First-principles data

Formula	Symmetry	Case	Theory	E_f [eV]
CaPt3PdB	P6/mmm	neutral Pt-on-Pd antisite, 36-atom cell, from the pure elements	DFT (r2SCAN)	-0.05
rhombohedral Cd2Zn5Te7	R3m, #160	neutral Te vacancy defect (Vac_Te) (site 2 of 7), 42-atom supercell, referenced to the pure elements	DFT (r2SCAN)	3.32
monoclinic MgAl2GeN4	Pm, #6	neutral interstitial Ge (Ge_i), 32-atom supercell, referenced to the pure elements	DFT (r2SCAN)	8.58
tetragonal YAlSi	I41md, #109	neutral antisite Si on the Al sublattice (Si_Al), 30-atom supercell, referenced to the pure elements	DFT (PBEsol)	0.27